MoF₆ (g) + 3 CH₃CH₂OH (g) = Mo (s) + 3 CH₃CHO (g) + 6 HF (g) by ωB97M-V with measured sublimation enthalpies (remark: this method missed its lab check) -> ΔH_r at 298 K 1.65 eV
reaction IrCp(CO)2(g) + 25/4 O2(g) → Ir(s) + 5 CO2(g) + 2 CO(g) + 5/2 H2O(g) by ωB97M-V with measured sublimation enthalpies (remark: this method missed its lab check) -> ΔH_r at 298 K -26.69 eV
reaction Ru(CH2CHCH2)2(cod)(g) + 9 H2(g) → Ru(s) + 4 C2H4(g) + 6 CH4(g), cod: 1,5-cyclooctadiene by ωB97M-V with measured sublimation enthalpies (remark: this method missed its lab check) -> ΔH_r at 298 K -5.44 eV
the reaction 1/2 [RhCl3]2(g) + 3/2 SiH4(g) → Rh(s) + 3/2 SiCl2(g) + 3 H2(g) by ωB97M-V with measured sublimation enthalpies (remark: this method missed its lab check) -> ΔH_r at 298 K -2.81 eV